Calculated properties

HSE06 hybrid DFT predicts that CaPtGeSi2 (I4mm) has an enthalpy of formation of -0.65 eV per atom.
HSE06 hybrid DFT predicts that CaNi4S4O4 (C2/m) has an enthalpy of formation of -0.87 eV per atom.
DFT (PBEsol) predicts that sodium auride (NaAu) (Cmcm) has an enthalpy of formation of -0.19 eV per atom.
HSE06 hybrid DFT gives Ge2 Mn1 Se4 (R-3m) (remark: doubtful: it includes the strain energy of another functional's geometry) an enthalpy of formation of -0.37 eV per atom.
DFT (PBEsol) gives Ac1 Cs1 Se1 Te1 (R3m) an enthalpy of formation of -1.61 eV per atom.
RPA@r2SCAN gives C4 Ta1 V3 (Pm-3m) an enthalpy of formation of -0.51 eV per atom.
SevenNet-0 (machine-learned potential) gives In7 P1 Sb6 (I-4m2) an enthalpy of formation of -0.11 eV per atom.
MS2 gives Al1 As1 Hg1 Se1 (R3m) (remark: doubtful: it includes the strain energy of another functional's geometry) an enthalpy of formation of -0.43 eV per atom.
DFT-LDA predicts that Cd1 Ga2 Zn1 Zr8 (P422) has an enthalpy of formation of -0.30 eV per atom.
optB88-vdW gives Ir1 Ni1 W2 (Pmm2) an enthalpy of formation of -0.13 eV per atom.
WC predicts that Ag1 Cu3 La2 (Pmm2) (remark: doubtful: it includes the strain energy of another functional's geometry) has an enthalpy of formation of -0.19 eV per atom.
DFT (PBEsol) predicts that Be2 Hg1 S4 Zn1 (R3m) has an enthalpy of formation of -0.71 eV per atom.
HSE06 hybrid DFT predicts that Br4 Cs2 I2 Te1 (I4/mmm) has an enthalpy of formation of -1.13 eV per atom.
r2SCAN meta-GGA gives N4 Si2 Zr1 (R3m) an enthalpy of formation of -1.04 eV per atom.
PET-OMat-S+D3(BJ) (machine-learned potential) predicts that Al2 Te5 (Cmc21) has an enthalpy of formation of -0.27 eV per atom.
HSE06 hybrid DFT predicts that Cs2TeCl2Br4 (I4/mmm) has an enthalpy of formation of -1.26 eV per atom.